Computed values

B3LYP-D4/C-PCM run on the second transition state in the aqueous cleavage of the Si-N bond of Si(OH)2F-NHSiH3 (a cluster model of silicon nitride) by H2PO4⁻, 3 further explicit waters, etchant at 1 mol/L, associative path; at this point: H transfer finished: Si-N distance (bond to the leaving group) = 1.804 Å, magnitude of the imaginary frequency = 813 cm-1
B3LYP-D4/C-PCM run on transition state 3 for aqueous-phase rupture of the Si–N bond by H₂O with NH3 assistance in a Si(NHSiH3)F2-NHSiH3 cluster representing silicon nitride, 3 further explicit waters, etchant at 1 mol/L, associative path; at this point: H transfer finished: Si-N distance (bond to the leaving group) = 2.045 Å, magnitude of the imaginary frequency = 749 cm-1